First-principles data

Calculations on the Pd(110)/monolayer WSi₂N₄ junction with r²SCAN+rVV10 yield a work per unit area to rigidly separate the interface of 0.749 J m-2, a height of the monolayer above the substrate surface of 2.35 Å, a contact work function of 4.91 eV and a vacuum level shift on adding the 2D layer of -1.01 eV.

Calculations on I41/amd Sn(100) on P4/mcc NbTe4(100) with r²SCAN+rVV10 yield an ideal work of separation of 0.604 J m-2, a shortest interfacial contact distance of 3.01 Å and a contact potential difference Φ(Sn) − Φ(NbTe₄) of -0.922 eV.

With r2SCAN, we obtain for Ru3Os on amorphous HfO2 (remark: a learned potential made the glass; this method failed a lab check: effective work function on HfO₂) an effective work function of the metal on the dielectric of 4.44 eV.

With r²SCAN+rVV10, we obtain for C49 ZrSi₂(001) on a tetragonal HfH₂(101) substrate an ideal work of separation of 2.15 J m-2, a shortest interfacial contact distance of 2.11 Å and a contact potential difference Φ(ZrSi₂) − Φ(HfH₂) of 0.536 eV.

With r²SCAN+rVV10 with HSE06 band edges, we obtain for P-6m2 MoC(11-20) on R-3 CaPtF6(01-12) (remark: this method failed a lab check: a barrier's change between two metals on one substrate) an n-type SBH of 1.04 eV and a p-type SBH of 3.61 eV.

With r²SCAN+rVV10, we obtain for orthorhombic PdSi(011) on a rhombohedral Bi₂Se₃(0001) substrate a shortest interfacial contact distance of 2.35 Å and a dipole-induced potential shift at the interface of 0.0294 eV.

Calculations on Pm-3m LaPd3(110) on Pmmn CuTe(001) with r²SCAN+rVV10 yield an ideal work of separation of 1.45 J m-2, a shortest interfacial contact distance of 2.55 Å and a contact potential difference Φ(LaPd₃) − Φ(CuTe) of -0.359 eV.

With r²SCAN+rVV10, we obtain for body-centered cubic W(110) on a cubic HfRu(110) substrate an ideal work of separation of 6.07 J m-2, a shortest interfacial contact distance of 2.75 Å and a contact potential difference Φ(W) − Φ(HfRu) of 0.390 eV.

With r²SCAN+rVV10 with HSE06 band edges, we obtain for WSe₂/InSe bilayer (remark: this method failed a lab check: barrier for holes) a valence band lineup (InSe measured from WSe₂) of -1.19 eV.

With r²SCAN+rVV10, we obtain for Fm-3m Ag(110) on Cc Cu2GeSe3(010) a shortest interfacial contact distance of 2.59 Å and a dipole-induced potential shift at the interface of -0.676 eV.

With r²SCAN+rVV10, we obtain for Fm-3m Au(100) on C2/c SrAl4O7(100) a shortest interfacial contact distance of 2.32 Å and a dipole-induced potential shift at the interface of 1.49 eV.

Calculations on a two-layer CuC₆N₆H₄O₂ slab with r²SCAN+rVV10 yield a W_sep of 0.269 J m-2, a shear stiffness of 11.0 GPa/nm and a vertical gap between the layers' outermost atomic centres of 1.43 Å.

With r²SCAN+rVV10, we obtain for orthorhombic MgTe₂O₅(110) on a cubic PbS(110) substrate, fit 2 an ideal work of separation of 0.416 J m-2, a shortest interfacial contact distance of 2.52 Å and a dipole-induced potential shift at the interface of 0.899 eV.

Calculations on cubic Rb₂S(110) with a trigonal CdAs₂O₆(101̄1) overlayer with r²SCAN+rVV10 with HSE06 band edges yield a valence band lineup (CdAs₂O₆ measured from Rb₂S) of -1.91 eV and a conduction band lineup (CdAs₂O₆ measured from Rb₂S) of -0.650 eV.

Calculations on InSe/WS₂ bilayer with r²SCAN+rVV10 yield a binding energy between the layers of 14.4 meV/Å^2, a vdW gap width of 3.47 Å and an interface dipole (ID) of 0.0228 eV.

Calculations on Fm-3m Ir(111) on P-3m1 SrMg2Sb2(0001) with r²SCAN+rVV10 with HSE06 band edges (remark: this method failed a lab check: a barrier's change between two metals on one substrate) yield an n-type SBH of 0.269 eV and a p-type SBH of 1.03 eV.

Calculations on the interface of KNbO₃ with CaSnO₃, pseudomorphic on SrTiO₃(001) with a dielectric-dependent hybrid + SOC (remark: this method failed a lab check: barrier for electrons) yield a conduction band lineup (CaSnO₃ measured from KNbO₃) of 1.52 eV.

With r²SCAN+rVV10 with HSE06 band edges, we obtain for tetragonal CaO₂(001) with a layered perovskite Ca₃Ti₂O₇(100) overlayer a valence band lineup (Ca₃Ti₂O₇ measured from CaO₂) of 0.863 eV.

Calculations on monoclinic Cu₂SnS₃(010) on a cubic pyrochlore Ca₂Nb₂O₇(110) substrate with r²SCAN+rVV10 yield an ideal work of separation of 0.859 J m-2, a shortest interfacial contact distance of 2.04 Å and a dipole-induced potential shift at the interface of 0.558 eV.

Calculations on orthorhombic Si₂CN₄(100) on a tetragonal Sr₄P₂O(001) substrate with r²SCAN+rVV10 yield an ideal work of separation of 1.02 J m-2, a shortest interfacial contact distance of 2.23 Å and a dipole-induced potential shift at the interface of 0.885 eV.

With r²SCAN+rVV10, we obtain for pyrochlore Bi₂Ru₂O₇(111) on a trigonal HfS₂(0001) substrate a shortest interfacial contact distance of 2.66 Å and a dipole-induced potential shift at the interface of -1.49 eV.

With r²SCAN+rVV10, we obtain for hexagonal MoS₂(0001) on a CrVO4-type InVO₄(010) substrate an ideal work of separation of 0.264 J m-2, a shortest interfacial contact distance of 2.98 Å and a dipole-induced potential shift at the interface of -1.17 eV.

With r²SCAN+rVV10, we obtain for tetragonal Sn(110) on a tetragonal Mo₂N(100) substrate an ideal work of separation of 2.32 J m-2, a shortest interfacial contact distance of 2.76 Å and a contact potential difference Φ(Sn) − Φ(Mo₂N) of 0.531 eV.

Calculations on β-Al0.75In0.25GaO3/β-Al0.75Ga1.25O3 on β-Al0.75Ga1.25O3(010) with a dielectric-dependent hybrid + SOC yield a conduction band lineup (β-Al₀.₇₅Ga₁.₂₅O₃ measured from β-Al₀.₇₅In₀.₂₅GaO₃) of 0.293 eV, a calculated bandgap of β-Al₀.₇₅In₀.₂₅GaO₃ of 5.64 eV and a calculated bandgap of β-Al₀.₇₅Ga₁.₂₅O₃ of 5.97 eV.